Computed values

ScCu₃AuSn [No. 160]
functional: PET-MAD-S 1.6 (machine-learned potential)
remark: doubtful: the cell and its end members may not have kept one structure
ScCu₄Sn–ScAu₄Sn mixing energy (F4̄3m endmembers as reference): -33.93 meV atom⁻¹